First-principles data

MN12-SX run on simple cubic barium bismuth oxide finished: density of states within about 0.2 eV of the Fermi energy = 0.122 states/eV per atom
rSCAN run on OZr3 (P6322, no. 182) finished: density of states within about 0.2 eV of the Fermi energy = 0.640 states/eV per atom
MACE-MPA-0 (machine-learned potential) run on Al3Ga5P8 (Amm2, no. 38), -3% uniaxial strain along [001] finished: volume per atom = 21 Å^3/atom
LDA run on BrFO2 (Cc, no. 9) finished: calculated smallest direct gap = 3.085 eV